Calculated properties

Compound; Symmetry; Case; Method; Remark; Result
GaN capped with SiO2 on its polar surfaces; -; "Si atom (bonded to 4 O at 1.58 to 1.78 Å; 2.7 Å from the defect's centre; 2.5 Å into the amorphous SiO2 from the interface at the Ga face (0001) of GaN) at a Ga dangling bond (backed by three N) with added H (charge +2; 1.1 Å into the amorphous SiO2 from the interface at the Ga face (0001) of GaN) in a stack"; PBEsol ΔSCF on HSE06 geometries; "atoms' shifts narrowly missed their lab check; one small model of the interface; the passivant doesn't stay bonded at the defect; a bond of the stack has broken; the defect has rebonded away from its first site; the frozen core made Si's shifts 12% too large in test molecules"; "core-level Si 2p binding-energy shift (relative to the same atom without the defect) 1.79 eV; initial-state part of the Si 2p shift (relative to the same atom without the defect) 1.82 eV; final-state (screening) part of the Si 2p shift (relative to the same atom without the defect) -0.03 eV"
4H-SiC; -; Si–H complex (Si_C–H_i), 4H polytype, charge +1, on the C site with 4 Si at 1.89 Å, atom: Si with 1 H at 1.48 Å and 4 Si at 2.16 to 2.25 Å, part of the defect; r2SCAN ΔSCF; "such values missed their lab check; the frozen core may make Si's shifts 10 to 20% too large"; "core-level Si 2p binding-energy shift (relative to the mean over Si's sites in the perfect crystal) -1.37 eV; initial-state part of the Si 2p shift (relative to the mean over Si's sites in the perfect crystal) -1.11 eV; final-state (screening) part of the Si 2p shift (relative to the mean over Si's sites in the perfect crystal) -0.26 eV"
4H-SiC/SiO2 heterostructure formed on the polar faces; -; "Si atom (bonded to 4 C at 1.70 to 1.90 Å; bonded to the added C; 4.0 Å into the 4H-SiC from the interface at the C face (000-1) of 4H-SiC) at interstitial C (charge -2; 5.9 Å into the 4H-SiC from the interface at the C face (000-1) of 4H-SiC) in a stack"; PBEsol ΔSCF on HSE06 geometries; "atoms' shifts narrowly missed their lab check; one small model of the interface; includes a wider rearrangement of the stack; atoms move off their sites; the frozen core made Si's shifts 12% too large in test molecules"; "core-level Si 2p binding-energy shift (relative to the same atom without the defect) -1.84 eV; initial-state part of the Si 2p shift (relative to the same atom without the defect) -1.79 eV; final-state (screening) part of the Si 2p shift (relative to the same atom without the defect) -0.05 eV"
SiO2/Si(001) (model 2); -; "Si atom (bonded to 4 Si at 2.39 to 2.56 Å; 1.4 Å from the defect's centre; 1.0 Å into the Si from the interface) at an O vacancy (charge 0; 0.2 Å into the amorphous SiO2 from the interface) in a stack"; HSE06 ΔSCF; "atoms' shifts narrowly missed their lab check; one small model of the interface; the frozen core made Si's shifts 12% too large in test molecules"; core-level Si 2p binding-energy shift (relative to the mean line inside the Si without the defect) 0.51 eV
layer of (100)-oriented o-Hf0.5Zr0.5O2 with an amorphous SiO2 underlayer; -; "Si atom (bonded to 3 O at 1.61 to 1.64 Å and 1 Si at 2.46 Å; 1.2 Å from the defect's centre; 5.5 Å into the amorphous SiO2 from the interface) at an O vacancy (charge 0; 4.6 Å into the amorphous SiO2 from the interface) in a stack"; r2SCAN ΔSCF on HSE06 geometries; "atoms' shifts narrowly missed their lab check; one small model of the interface; the alloy is an ordered stand-in; the frozen core made Si's shifts 12% too large in test molecules"; core-level Si 2p binding-energy shift (relative to the mean line inside the amorphous SiO2 without the defect) -0.41 eV
beta-Si3N4; -; vacancy–H complex (Vac_N–H_i), charge -2, on the N site with 3 Si at 1.73 to 1.74 Å, atom: Si with 1 H at 1.54 Å, 3 N at 1.95 to 2.08 Å and 2 Si at 2.41 Å, 1.1 Å from the defect; HSE06 ΔSCF on r2SCAN geometries; "such values missed their lab check; the frozen core may make Si's shifts 10 to 20% too large"; core-level Si 2p binding-energy shift (relative to the perfect crystal) -2.51 eV
SiO2 on Si3N4; -; "Si atom (bonded to 1 O at 1.59 Å and 3 N at 1.67 to 1.93 Å; 0.0 Å from the defect's centre; 1.9 Å into the amorphous Si3N4 from the interface) at a Si dangling bond (backed by two N and one O) (charge +1; 1.9 Å into the amorphous Si3N4 from the interface) in a stack"; HSE06 ΔSCF; "atoms' shifts narrowly missed their lab check; one small model of the interface; the frozen core made Si's shifts 12% too large in test molecules"; core-level Si 2p binding-energy shift (relative to the mean line inside the amorphous Si3N4 without the defect) 1.50 eV
diamond cubic Si; Fd-3m; B on Si's site next to interstitial F, charge 0, atom: Si with 1 F at 1.77 Å, 1 B at 2.01 Å and 2 Si at 2.37 Å, 1.8 Å from the defect; HSE06 ΔSCF on r2SCAN geometries; "such values missed their lab check; one k-point can split like atoms by about 0.3 eV; the frozen core may make Si's shifts 10 to 20% too large"; core-level Si 2p binding-energy shift (relative to the perfect crystal) 1.27 eV